DFT results

| compound | space group | theory | result |
|---|---|---|---|
| ordered TiIn0.8Ga0.2 | P4/mmm, #123 | DFT (r2SCAN) | mass density 6.93 g cm⁻³; signed distance to the hull of all other phases (positive above) 15 meV per atom; cohesive energy (E_coh) 3.90 eV per atom; N(EF) 0.52 per eV per atom |
| K2ZnSiTe4 | I-42m, #121 | DFT (r2SCAN) | mass density 4.40 g cm⁻³; signed distance to the hull of all other phases (positive above) 1 meV per atom; cohesive energy (E_coh) 2.86 eV per atom |